Crystal, Symmetry, Method, Calculated bandgap energy [eV]
RbZr2OTe2, P4/mmm, r2SCAN+rVV10, 0.00
TaReO6, P4/n, G0W0 with spin-orbit coupling, 2.20